When thallium zinc selenide (Tl₂Zn₃Se₄) (Pmc2₁, no. 26) is calculated with r2SCAN, the calculated electronic band gap is 1.57 eV.
When ScAl7N8 (P3m1) is calculated with an optimally tuned hybrid, the calculated electronic band gap is 5.97 eV.
When Hg₉Al₂Ge₄F₂₄ (P3̄, no. 147) is calculated with r²SCAN+D4, the calculated electronic band gap is 0.00 eV.
When Se₁₁S (C2, no. 5) is calculated with r²SCAN+rVV10, the calculated electronic band gap is 1.15 eV.
We ran r2SCAN on Cd₂ZnInGaAs₂Se₂S (Cm, no. 8) and found that its calculated electronic band gap is 0.60 eV.
When gallium telluride (Ga₂Te) (P4₁2₁2, no. 92) is calculated with r²SCANh, the calculated electronic band gap is 0.60 eV.
When cesium indium phosphide (CsInP) (C2/m, no. 12) is calculated with r2SCAN, the calculated electronic band gap is 0.96 eV.
When Li2Mg2Zr2Ir2Sn3 (P-3m1) is calculated with r²SCANh, the calculated electronic band gap is 0.00 eV.
When cesium iron aluminum hydride (CsFeAlH₆) (P3̄m1, no. 164) is calculated with HSE06, the calculated electronic band gap is 3.86 eV.
We ran HSE06 on TeSe₂ (P3̄, no. 147) and found that its calculated electronic band gap is 0.75 eV.
We ran r²SCAN+U on Ag₂Mg₂Fe(PO₄)₃ (C2/c, no. 15) and found that its calculated electronic band gap is 1.09 eV.
When barium gold phosphide (Ba₂AuP) (Cmcm, no. 63) is calculated with HSE06, the calculated electronic band gap is 0.00 eV.
We ran r²SCAN+rVV10 on AgAuSiSe₃ (P2₁/c, no. 14) and found that its calculated electronic band gap is 1.47 eV.
We ran HSE06 on Bi2Sn2Se5 (P-3m1) and found that its calculated electronic band gap is 0.65 eV.
We ran r2SCAN on CuTa3O8 (P21/c) and found that its calculated electronic band gap is 1.80 eV.
When Ag₃Sn₄SiP₆ (I4̄2m, no. 121) is calculated with HSE06, the calculated electronic band gap is 0.70 eV.